Calculations on rhombohedral AuKH2 (space group No. 166) with DFT-HSE06 yield a volume of 22.7 Å³/atom. Calculations on LaAg3Zn (space group Cm) with DFT-PBEsol yield a volume of 20.4 Å³/atom. Calculations on AlB2-type MgB2 (uniaxially strained by +1.5% along [11-20]) with DFT-PBEsol yield a lowest optical phonon at the zone centre (negative if imaginary) of 331.2 cm⁻¹. With vdW-DF-cx, we obtain for K2NaLiS2 (space group P-4m2) a volume of 23.8 Å³/atom.